DFT results

We ran LAK on r²SCAN geometries on an In atom (bonded to 5 O; 3.72 Å from the defect) at interstitial H (charge -1; as H on metal; nearest metals Ga at 1.7 Å, Zn at 1.8 Å, Ga at 2.9 Å, Zn at 2.9 Å and Ga at 3.2 Å) in amorphous-phase InGaZnO4 (remark: such values missed their lab check, which had only other elements; a learned potential made the glass; usually not the lowest form at this charge) and found that its ¹¹⁵In quadrupolar coupling constant C_Q is 192 MHz.